Relaxed structures from a DFT study of Bi on Si's site at the 90° Shockley partial in Si (Fd-3m)

They can include metastable forms and reference structures, such as a clean host or a free molecule. Learned potentials proposed many of the starting structures, and made any amorphous part.

The defect in the dipole's cell (BiSi575, charge -1), relaxed in r2SCAN:
576
Lattice="18.8433 -18.9121 -0.0004 21.0148 18.9121 -0.0003 0 0 15.3992" pbc="T T T"
Si 16.46 -12.988 0.036
Si 23.085 -12.989 0.043
Si 18.674 -12.2 0.034
Si 25.257 -12.153 0.04
Si 11.929 -9.852 0.026
Si 7.474 -6.656 0.047
Si 9.704 -5.788 0.044
Si 30.738 3.374 0.047
Si 30.72 5.791 0.036
Si 32.951 6.661 0.039
Si 26.251 9.067 0.001
Si 28.494 9.858 0.028
Si 15.173 12.167 0.018
Si 21.754 12.214 0.031
Si 17.346 13.003 0.029
Si 23.969 13.002 0.043
Si 21.011 -16.149 0.089
Si 16.561 -15.348 0.071
Si 9.693 -3.373 0.066
Si 31.817 -2.922 0.086
Si 5.07 -2.747 0.1
Si 37.97 -0.389 0.142
Si 35.367 2.759 0.076
Si 8.646 2.901 0.13
Si 4.343 3.571 0.096
Si 17.252 15.355 0.071
Si 23.874 15.361 0.08
Si 19.428 16.163 0.077
Si 4.747 -0.39 0.246
Si 2.494 0.406 0.165
Si 35.718 0.404 0.176
Si 31.449 -0.628 0.413
Si 9.089 0.622 0.531
Si 29.225 -0.685 1.302
Si 11.353 0.631 1.429
Si 15.728 -0.396 1.701
Si 24.65 0.408 1.734
Si 26.447 -3.559 1.83
Si 13.143 -3.474 1.827
Si 19.895 -3.54 1.84
Si 28.685 -2.913 1.792
Si 15.441 -2.742 1.827
Si 22.133 -2.736 1.839
Si 22.389 -0.382 1.777
Si 17.984 0.397 1.771
Si 18.276 2.746 1.826
Si 11.772 2.912 1.788
Si 27.276 3.502 1.838
Si 13.986 3.598 1.81
Si 20.512 3.553 1.843
Si 14.051 5.937 1.849
Si 15.296 -9.837 1.925
Si 21.951 -9.838 1.921
Si 28.521 -9.788 1.876
Si 17.526 -9.054 1.917
Si 24.148 -9.028 1.915
Si 30.738 -6.77 1.88
Si 17.557 -6.691 1.879
Si 24.171 -6.683 1.88
Si 13.082 -5.854 1.879
Si 19.789 -5.9 1.875
Si 26.379 -5.904 1.863
Si 24.975 2.752 1.852
Si 20.626 5.912 1.875
Si 27.335 5.88 1.882
Si 16.257 6.705 1.869
Si 22.86 6.704 1.887
Si 9.686 6.807 1.867
Si 16.281 9.049 1.904
Si 22.896 9.067 1.92
Si 11.904 9.823 1.878
Si 18.478 9.855 1.915
Si 25.128 9.852 1.932
Si 17.704 -16.139 2.003
Si 19.899 -15.345 2.006
Si 13.099 -13.015 1.968
Si 19.792 -12.989 1.965
Si 15.324 -12.208 1.957
Si 21.988 -12.193 1.962
Si 10.815 -9.025 1.953
Si 10.825 -6.621 1.957
Si 32.928 -5.99 1.952
Si 6.318 -5.886 1.978
Si 32.886 -3.665 2.008
Si 6.246 -3.513 2.014
Si 35.009 -2.756 2.005
Si 8.465 -2.648 2.027
Si 31.975 2.657 1.997
Si 5.44 2.772 2.032
Si 34.193 3.525 1.993
Si 7.566 3.666 2.041
Si 7.508 5.998 1.972
Si 29.602 6.631 1.952
Si 29.61 9.035 1.953
Si 18.443 12.209 1.95
Si 25.105 12.222 1.964
Si 20.641 13.005 1.96
Si 20.542 15.36 1.998
Si 22.738 16.155 2.011
Si 1.433 -0.395 2.082
Si 34.685 -0.4 2.129
Si 39.051 0.416 2.058
Si 5.808 0.424 2.199
Si 32.416 0.321 2.292
Si 8.086 -0.31 2.388
Si 12.365 -0.304 3.424
Bi 28.17 0.219 3.649
Si 14.655 0.406 3.6
Si 12.02 -2.646 3.743
Si 19.065 -0.398 3.699
Si 25.536 -0.449 3.697
Si 21.317 0.41 3.711
Si 14.991 2.749 3.726
Si 10.77 3.762 3.739
Si 18.637 -9.843 3.847
Si 25.231 -9.813 3.845
Si 20.85 -9.052 3.842
Si 14.174 -9.042 3.846
Si 27.426 -9.03 3.803
Si 14.198 -6.663 3.808
Si 20.875 -6.698 3.806
Si 27.433 -6.706 3.794
Si 29.648 -6.008 3.795
Si 16.451 -5.9 3.799
Si 23.087 -5.902 3.803
Si 29.669 -3.692 3.785
Si 23.178 -3.555 3.772
Si 16.547 -3.538 3.757
Si 25.395 -2.782 3.763
Si 18.807 -2.75 3.761
Si 21.6 2.761 3.764
Si 28.439 2.871 3.795
Si 17.213 3.541 3.754
Si 23.862 3.551 3.773
Si 17.321 5.898 3.79
Si 23.967 5.914 3.807
Si 10.778 6.067 3.779
Si 12.997 6.744 3.778
Si 19.535 6.702 3.803
Si 26.223 6.679 3.82
Si 13.002 9.064 3.799
Si 19.57 9.06 3.837
Si 15.202 9.834 3.834
Si 21.785 9.854 3.848
Si 21.011 -16.148 3.941
Si 16.565 -15.345 3.922
Si 16.462 -12.987 3.887
Si 23.087 -12.986 3.894
Si 18.675 -12.201 3.884
Si 25.258 -12.148 3.89
Si 11.937 -9.838 3.877
Si 7.473 -6.656 3.898
Si 9.704 -5.789 3.895
Si 9.693 -3.372 3.916
Si 31.821 -2.879 3.937
Si 35.373 2.762 3.928
Si 30.787 3.426 3.906
Si 4.343 3.573 3.947
Si 30.742 5.826 3.889
Si 32.969 6.682 3.891
Si 26.252 9.06 3.853
Si 28.494 9.857 3.879
Si 15.174 12.166 3.877
Si 21.754 12.214 3.883
Si 17.347 13.002 3.88
Si 23.969 13.002 3.893
Si 17.255 15.353 3.925
Si 23.873 15.361 3.931
Si 19.432 16.163 3.929
Si 5.069 -2.747 3.951
Si 38.001 -0.386 3.986
Si 2.491 0.407 4.023
Si 35.769 0.415 4.018
Si 8.645 2.9 3.979
Si 4.745 -0.39 4.1
Si 31.459 -0.59 4.271
Si 9.087 0.622 4.38
Si 11.353 0.631 5.278
Si 15.731 -0.396 5.548
Si 17.99 0.395 5.617
Si 24.587 0.415 5.643
Si 11.772 2.912 5.638
Si 28.522 -9.789 5.723
Si 30.738 -6.774 5.723
Si 17.555 -6.691 5.73
Si 24.172 -6.681 5.733
Si 13.082 -5.855 5.729
Si 19.786 -5.901 5.727
Si 26.379 -5.897 5.717
Si 26.459 -3.552 5.701
Si 13.144 -3.474 5.676
Si 19.889 -3.542 5.693
Si 28.691 -2.879 5.731
Si 15.443 -2.742 5.675
Si 22.123 -2.737 5.693
Si 22.348 -0.381 5.656
Si 18.278 2.744 5.675
Si 24.959 2.756 5.695
Si 27.258 3.519 5.736
Si 13.986 3.597 5.659
Si 20.514 3.551 5.692
Si 14.051 5.936 5.698
Si 20.627 5.911 5.724
Si 16.257 6.705 5.72
Si 22.86 6.703 5.736
Si 9.686 6.806 5.715
Si 11.905 9.82 5.72
Si 13.103 -13.016 5.82
Si 19.79 -12.991 5.816
Si 15.326 -12.206 5.808
Si 21.987 -12.194 5.813
Si 15.296 -9.837 5.776
Si 21.95 -9.839 5.772
Si 17.526 -9.054 5.768
Si 10.814 -9.026 5.805
Si 24.147 -9.027 5.766
Si 10.825 -6.621 5.808
Si 32.923 -5.975 5.803
Si 6.318 -5.886 5.828
Si 34.196 3.526 5.847
Si 27.328 5.89 5.757
Si 7.508 5.998 5.821
Si 29.597 6.631 5.806
Si 16.281 9.048 5.756
Si 29.609 9.035 5.806
Si 22.896 9.066 5.769
Si 18.478 9.856 5.766
Si 25.128 9.851 5.782
Si 18.442 12.21 5.802
Si 25.105 12.221 5.813
Si 20.64 13.006 5.812
Si 17.701 -16.14 5.856
Si 19.896 -15.347 5.858
Si 32.869 -3.647 5.861
Si 6.246 -3.513 5.865
Si 35.003 -2.753 5.852
Si 8.465 -2.648 5.877
Si 29.447 -0.653 5.885
Si 1.425 -0.395 5.941
Si 39.038 0.412 5.926
Si 31.989 2.652 5.852
Si 5.439 2.771 5.883
Si 7.566 3.666 5.891
Si 20.54 15.362 5.851
Si 22.737 16.155 5.863
Si 34.739 -0.392 5.957
Si 32.507 0.329 6.113
Si 5.808 0.424 6.051
Si 8.086 -0.31 6.238
Si 12.367 -0.304 7.273
Si 27.925 0.322 7.442
Si 14.659 0.405 7.449
Si 25.672 -0.391 7.535
Si 27.419 -6.731 7.643
Si 16.445 -5.905 7.65
Si 16.541 -3.542 7.609
Si 23.19 -3.532 7.621
Si 18.8 -2.753 7.614
Si 25.408 -2.739 7.613
Si 12.021 -2.646 7.593
Si 19.044 -0.4 7.56
Si 21.285 0.412 7.581
Si 14.992 2.748 7.575
Si 28.371 2.654 7.639
Si 21.594 2.761 7.617
Si 17.214 3.539 7.603
Si 23.858 3.552 7.627
Si 10.771 3.762 7.588
Si 17.322 5.895 7.639
Si 10.779 6.067 7.628
Si 12.998 6.744 7.626
Si 13.002 9.064 7.646
Si 16.46 -12.99 7.739
Si 23.083 -12.991 7.744
Si 18.673 -12.202 7.735
Si 25.254 -12.157 7.74
Si 11.926 -9.858 7.727
Si 18.638 -9.842 7.698
Si 25.223 -9.825 7.695
Si 14.165 -9.053 7.696
Si 20.851 -9.048 7.692
Si 27.417 -9.048 7.652
Si 7.474 -6.655 7.749
Si 14.192 -6.672 7.659
Si 20.88 -6.691 7.656
Si 29.644 -6.082 7.658
Si 23.092 -5.886 7.652
Si 9.704 -5.788 7.745
Si 29.656 -3.791 7.65
Si 30.72 3.357 7.74
Si 30.713 5.778 7.733
Si 23.964 5.915 7.66
Si 19.536 6.7 7.653
Si 26.215 6.695 7.682
Si 32.945 6.653 7.738
Si 19.57 9.059 7.686
Si 26.249 9.07 7.709
Si 15.199 9.839 7.684
Si 21.785 9.853 7.698
Si 28.493 9.858 7.731
Si 15.169 12.173 7.725
Si 21.754 12.213 7.732
Si 17.343 13.006 7.731
Si 23.969 13.001 7.743
Si 21.009 -16.151 7.792
Si 16.56 -15.35 7.775
Si 9.694 -3.372 7.766
Si 31.77 -2.875 7.776
Si 5.07 -2.747 7.802
Si 35.367 2.755 7.783
Si 8.646 2.901 7.828
Si 4.34 3.569 7.797
Si 17.248 15.358 7.773
Si 23.874 15.361 7.782
Si 19.426 16.163 7.782
Si 31.222 -0.59 7.93
Si 37.975 -0.389 7.859
Si 2.49 0.405 7.878
Si 35.727 0.403 7.901
Si 4.744 -0.39 7.952
Si 9.089 0.622 8.229
Si 11.355 0.631 9.127
Si 29.015 -0.576 9.278
Si 15.725 -0.396 9.404
Si 26.427 -3.588 9.538
Si 13.142 -3.476 9.527
Si 19.888 -3.543 9.543
Si 28.631 -2.877 9.519
Si 15.44 -2.743 9.527
Si 22.121 -2.736 9.542
Si 22.362 -0.383 9.499
Si 17.981 0.396 9.478
Si 24.607 0.41 9.468
Si 18.276 2.744 9.527
Si 24.955 2.752 9.549
Si 11.773 2.912 9.487
Si 13.987 3.596 9.507
Si 20.512 3.552 9.545
Si 14.052 5.934 9.546
Si 15.29 -9.846 9.625
Si 21.944 -9.845 9.622
Si 28.52 -9.795 9.573
Si 17.521 -9.059 9.617
Si 24.138 -9.038 9.615
Si 30.745 -6.804 9.582
Si 17.553 -6.695 9.58
Si 24.158 -6.695 9.581
Si 32.913 -5.964 9.648
Si 13.08 -5.857 9.579
Si 19.785 -5.902 9.576
Si 26.36 -5.924 9.564
Si 27.257 3.492 9.558
Si 20.625 5.911 9.576
Si 27.328 5.869 9.597
Si 16.258 6.703 9.568
Si 22.858 6.703 9.589
Si 9.685 6.802 9.565
Si 16.282 9.046 9.602
Si 22.895 9.066 9.62
Si 11.909 9.798 9.578
Si 18.477 9.856 9.614
Si 25.126 9.856 9.636
Si 18.442 12.21 9.649
Si 17.699 -16.143 9.707
Si 19.894 -15.349 9.71
Si 13.085 -13.034 9.667
Si 19.787 -12.994 9.666
Si 15.312 -12.218 9.656
Si 21.983 -12.198 9.663
Si 10.811 -9.031 9.653
Si 10.824 -6.625 9.657
Si 6.318 -5.886 9.678
Si 32.853 -3.627 9.695
Si 6.246 -3.513 9.714
Si 34.988 -2.748 9.699
Si 8.466 -2.648 9.727
Si 31.94 2.63 9.687
Si 5.439 2.77 9.732
Si 34.164 3.503 9.691
Si 7.566 3.664 9.741
Si 7.508 5.995 9.671
Si 29.594 6.619 9.65
Si 29.608 9.026 9.654
Si 25.104 12.224 9.666
Si 20.641 13.004 9.661
Si 20.54 15.36 9.699
Si 22.736 16.154 9.713
Si 1.423 -0.397 9.796
Si 34.583 -0.404 9.803
Si 39.034 0.411 9.781
Si 32.249 0.261 9.875
Si 5.811 0.423 9.901
Si 8.088 -0.31 10.088
Si 12.363 -0.304 11.123
Si 27.946 0.31 11.191
Si 14.652 0.407 11.301
Si 29.641 -3.751 11.448
Si 12.019 -2.647 11.443
Si 19.056 -0.399 11.41
Si 25.68 -0.39 11.369
Si 21.304 0.411 11.428
Si 14.99 2.75 11.427
Si 10.771 3.76 11.438
Si 18.635 -9.844 11.547
Si 25.224 -9.823 11.544
Si 14.164 -9.054 11.546
Si 20.849 -9.05 11.542
Si 27.42 -9.048 11.501
Si 14.193 -6.672 11.508
Si 20.878 -6.692 11.506
Si 27.421 -6.73 11.487
Si 29.64 -6.055 11.485
Si 16.446 -5.905 11.5
Si 23.091 -5.888 11.501
Si 16.542 -3.542 11.459
Si 23.191 -3.532 11.47
Si 18.802 -2.752 11.464
Si 25.409 -2.74 11.452
Si 28.372 2.645 11.47
Si 21.596 2.761 11.469
Si 17.213 3.54 11.454
Si 23.857 3.551 11.477
Si 17.32 5.896 11.49
Si 23.964 5.913 11.51
Si 10.779 6.065 11.478
Si 13.001 6.733 11.479
Si 19.534 6.702 11.504
Si 26.219 6.682 11.523
Si 13.007 9.049 11.499
Si 19.569 9.06 11.536
Si 15.2 9.836 11.528
Si 21.784 9.853 11.549
Si 21.011 -16.151 11.641
Si 16.551 -15.353 11.622
Si 16.454 -12.993 11.586
Si 23.084 -12.991 11.593
Si 18.669 -12.204 11.584
Si 25.255 -12.156 11.59
Si 11.926 -9.858 11.576
Si 7.474 -6.659 11.597
Si 9.703 -5.79 11.594
Si 9.693 -3.373 11.616
Si 31.768 -2.88 11.637
Si 35.353 2.752 11.624
Si 30.718 3.357 11.588
Si 4.342 3.569 11.647
Si 30.712 5.778 11.584
Si 32.943 6.653 11.587
Si 26.251 9.061 11.555
Si 28.493 9.854 11.578
Si 15.17 12.17 11.561
Si 21.754 12.213 11.582
Si 17.343 13.005 11.577
Si 23.968 13.004 11.594
Si 17.246 15.358 11.614
Si 23.874 15.362 11.631
Si 19.423 16.163 11.627
Si 5.07 -2.747 11.651
Si 37.938 -0.392 11.693
Si 2.495 0.405 11.725
Si 35.671 0.393 11.716
Si 8.646 2.9 11.678
Si 4.748 -0.391 11.801
Si 31.282 -0.596 11.936
Si 9.089 0.622 12.08
Si 29.047 -0.607 12.99
Si 11.353 0.631 12.978
Si 15.725 -0.396 13.251
Si 22.381 -0.383 13.35
Si 17.981 0.396 13.322
Si 24.636 0.409 13.315
Si 11.772 2.913 13.338
Si 28.521 -9.794 13.423
Si 30.743 -6.796 13.41
Si 17.555 -6.693 13.43
Si 24.164 -6.69 13.429
Si 13.08 -5.857 13.428
Si 19.787 -5.901 13.427
Si 26.37 -5.92 13.41
Si 26.436 -3.581 13.377
Si 13.142 -3.476 13.376
Si 19.891 -3.542 13.393
Si 28.653 -2.895 13.354
Si 15.44 -2.743 13.376
Si 22.125 -2.735 13.391
Si 18.276 2.745 13.378
Si 24.961 2.753 13.398
Si 27.264 3.485 13.401
Si 13.986 3.597 13.361
Si 20.513 3.552 13.395
Si 14.051 5.934 13.402
Si 20.625 5.911 13.426
Si 27.332 5.865 13.442
Si 16.256 6.705 13.418
Si 22.859 6.702 13.438
Si 9.686 6.802 13.416
Si 11.908 9.803 13.418
Si 13.091 -13.022 13.516
Si 19.788 -12.993 13.514
Si 15.317 -12.212 13.506
Si 21.984 -12.197 13.511
Si 15.292 -9.842 13.475
Si 21.947 -9.842 13.471
Si 17.523 -9.056 13.467
Si 10.812 -9.03 13.502
Si 24.142 -9.034 13.464
Si 10.824 -6.624 13.507
Si 32.923 -5.987 13.492
Si 6.318 -5.886 13.527
Si 32.87 -3.658 13.536
Si 34.998 -2.761 13.55
Si 31.958 2.651 13.544
Si 34.18 3.518 13.542
Si 7.508 5.996 13.52
Si 29.595 6.621 13.5
Si 16.281 9.049 13.451
Si 29.608 9.028 13.503
Si 22.896 9.065 13.47
Si 18.477 9.857 13.464
Si 25.126 9.855 13.48
Si 18.441 12.211 13.498
Si 25.105 12.223 13.513
Si 20.64 13.005 13.51
Si 20.539 15.361 13.546
Si 17.697 -16.142 13.552
Si 19.893 -15.349 13.556
Si 6.247 -3.514 13.563
Si 8.466 -2.648 13.576
Si 1.417 -0.397 13.634
Si 39.023 0.41 13.61
Si 5.441 2.77 13.582
Si 7.568 3.665 13.591
Si 22.735 16.155 13.561
Si 34.636 -0.411 13.676
Si 5.814 0.424 13.749
Si 32.352 0.305 13.795
Si 8.089 -0.31 13.938
Si 12.364 -0.304 14.974
Si 28.051 0.314 14.989
Si 25.751 -0.395 15.199
Si 14.654 0.405 15.151
Si 27.428 -6.721 15.338
Si 29.655 -6.064 15.326
Si 16.447 -5.904 15.349
Si 29.674 -3.764 15.286
Si 16.543 -3.541 15.308
Si 23.201 -3.527 15.316
Si 18.802 -2.752 15.312
Si 25.425 -2.738 15.296
Si 12.02 -2.646 15.292
Si 19.053 -0.399 15.254
Si 21.299 0.411 15.266
Si 14.991 2.748 15.277
Si 28.403 2.656 15.312
Si 21.599 2.761 15.318
Si 17.212 3.541 15.303
Si 23.865 3.549 15.329
Si 10.771 3.762 15.289
Si 17.32 5.898 15.339
Si 10.778 6.068 15.33
Si 12.996 6.746 15.33
Si 18.64 -9.841 15.396
Si 25.227 -9.82 15.393
Si 14.167 -9.05 15.395
Si 20.854 -9.046 15.391
Si 27.423 -9.042 15.352
Si 14.194 -6.669 15.358
Si 20.884 -6.688 15.355
Si 23.099 -5.884 15.35
Si 23.966 5.913 15.36
Si 19.535 6.702 15.353
Si 26.219 6.689 15.364
Si 13 9.067 15.352
Si 19.569 9.06 15.385
Si 15.201 9.835 15.38
Si 21.784 9.854 15.397
